First-principles data

Q: What does HSE06 on r²SCAN geometries give for an O atom (bonded to 1 In and 2 Ga; 3.39 Å from the defect) at an O vacancy holding one H (charge +1; as H on metal; the missing O was bonded to 1 In and 3 Ga; nearest metals Ga at 1.9 Å, Ga at 1.9 Å, Ga at 2.4 Å, In at 2.7 Å and Ga at 3.2 Å) in amorphous In-Ga oxide (In:Ga = 1:2) (remark: such values missed their lab check; a learned potential made the glass)?
A: The ¹⁷O QCC (C_Q) is 5.90 MHz.

Task: estimate the r2SCAN meta-GGA result for an O atom (bonded to 1 In and 3 Ga; to 2 In and 1 Ga without the defect; 3.77 Å from the defect) at an O vacancy (charge +2; the missing O was bonded to 3 Ga; nearest metals Ga at 1.8 Å, Ga at 1.9 Å, Ga at 3.3 Å, Ga at 3.5 Å and Ga at 3.6 Å) in In-Ga-O in the amorphous phase (In:Ga at. ratio 1:5) (remark: such values missed their lab check; a learned potential made the glass; includes a lasting rearrangement of the glass).
Answer: ¹⁷O QCC (C_Q) -3.56 MHz and ηQ 0.43

Task: estimate the LAK on r²SCAN geometries result for an O atom (bonded to 2 Ga and 1 Zn; 3.45 Å from the defect) at an O vacancy (charge 0; the missing O was bonded to 3 Ga; nearest metals Ga at 1.6 Å, Ga at 1.7 Å, Ga at 2.4 Å, Zn at 3.0 Å and Zn at 3.4 Å) in amorphous Ga-Zn oxide (Ga:Zn = 1:1) (remark: such values missed their lab check; a learned potential made the glass).
Answer: ¹⁷O QCC (C_Q) 4.44 MHz